DFT results

| compound | space group | system | method | result | experimental value |
|---|---|---|---|---|---|
| Zr3Ni3Sb4 | I-43d, no. 220 | H interstitial defect (H_i) | r²SCAN | binding energy of a single interstitial H atom -1.06 eV; ΔV on adding one H atom 3.9 Å³; change in total cell magnetisation on addition of one hydrogen atom 0.00 μB | - |
| La2VReSb2O12 | P21/m | - | r²SCAN | ρ 5.06 g cm⁻³; E_hull (compound itself excluded from the hull) 75 meV per atom; cohesive energy Ec 5.71 eV atom⁻¹ | - |
| YScSi | I4/mmm | - | r²SCAN | shear modulus G 56 GPa; Young's modulus of elasticity 135 GPa | - |
| BeGeSi5N8 | Pm, no. 6 | - | r²SCAN | cell volume per atom 10.0 Å3/atom | - |
| cubic Laves phase LaAl2 | Fd-3m | (100) surface | r²SCAN | surface energy γ 1.24 J m⁻² | - |
| Ta3Ru | P4/mmm, no. 123 | - | r²SCAN | ρ 15.91 g cm⁻³; E_hull (compound itself excluded from the hull) -28 meV per atom; cohesive energy Ec 7.85 eV atom⁻¹; DOS at the Fermi level 0.36 per eV per atom | - |
| Ba2AgAs | Fm-3m | - | r2SCAN+rVV10 | ρ 6.00 g cm⁻³; cohesive energy Ec 3.54 eV atom⁻¹ | - |
| (10-10) GaWO3(OH)3 surface | P6_3, no. 173 | - | r2SCAN+rVV10 | ionisation energy 8.28 eV | - |
| (001) Ni2Pt3Au2 surface | I4/mmm, no. 139 | - | r²SCAN | surface energy γ 1.04 J m⁻² | - |
| TlIn6Al8IrO24 | P-3m1, no. 164 | - | r2SCANh | magnetic moment 0.00 μ_B/atom | - |
| KLi2Ba2F7 | I4/mmm, no. 139 | - | r2SCAN+rVV10 | shear modulus G 28 GPa; Young's modulus of elasticity 73 GPa | - |
| Fe2NiAl3 | P2/m, no. 10 | - | r²SCAN | ρ 5.72 g cm⁻³; E_hull (compound itself excluded from the hull) 50 meV per atom; cohesive energy Ec 4.48 eV atom⁻¹; DOS at the Fermi level 0.39 per eV per atom | - |
| (130) ordered Ta1.5Nb0.5Ni surface | Cmmm, no. 65 | no spin | r²SCAN | surface energy γ 2.79 J m⁻² | - |
| CuIn23Sb8S48 | Pm, no. 6 | - | HSEsol | formation energy per atom -0.53 eV atom⁻¹ | - |
| (010) Sc4Zr2Ti3Al19 surface | Pmmm, no. 47 | - | r²SCAN | surface energy γ 1.72 J m⁻² | - |
| SrTh3N4 | R-3m, no. 166 | - | r²SCAN | formation energy per atom -1.62 eV atom⁻¹ | - |
| (010) Ba2Sc2O5 surface | Ima2, no. 46 | - | r²SCAN | surface energy γ 1.13 J m⁻² | - |
| Mg3Ga10As12 | P3m1, no. 156 | - | r²SCAN | cell volume per atom 23.0 Å3/atom | - |
| Mn2SbTe | I-42d, no. 122 | - | r²SCAN | magnetic moment 2.25 μ_B/atom | - |
| LiZn4Ga | P21/m | - | r2SCAN+rVV10 | cell volume per atom 14.1 Å3/atom | - |
| La2AlRhO6 | P2_1/c, no. 14 | - | r²SCAN | formation energy per atom -2.98 eV atom⁻¹ | - |
| (110) BaCuSi surface | C2/m, no. 12 | - | r²SCAN | electron work function 2.26 eV | - |
| type-I clathrate Ba4Zn3Si20 | - | - | r²SCAN | bulk modulus 77 GPa | - |
| CuAu-I ordered InGaAs2 | P-4m2 | - | HSE06 | calculated electronic band gap 0.71 eV | Ga0.5In0.5As (alloy, F-43m): band gap = 0.75 eV |